wurtzite AlN (P63mc), Hf on Al's site next to a vacancy of Al, charge 0, spin 1, about Cs symmetry, nucleus: Al with 4 N at 1.87 to 1.89 Å, 1.89 Å from the atom with the most spin, mean of 2 alike / HSE06 (remark: the isotropic part lacks core polarization) / principal ²⁷Al hyperfine value (smallest in size): -11.5 MHz / principal ²⁷Al hyperfine value (middle in size): -13.3 MHz / principal ²⁷Al hyperfine value (largest in size): -13.7 MHz